Calculated properties

Calculations on gaseous i-C4H10 (name: isobutane) with binary-encounter-Bethe (BEB) theory on G0W0 levels//ωB97X-D3(BJ) (remark: not checked against measurements) yield an electron energy E$_{max}$ at peak ionization cross section of 73 eV.
With binary-encounter-Bethe (BEB) theory on G0W0 levels//ωB97X-D3(BJ), we obtain for gaseous InMe2(CH2SiMe3) (name: dimethyl(trimethylsilylmethyl)indium) (remark: not checked against measurements) an electron energy E$_{max}$ at peak ionization cross section of 70 eV.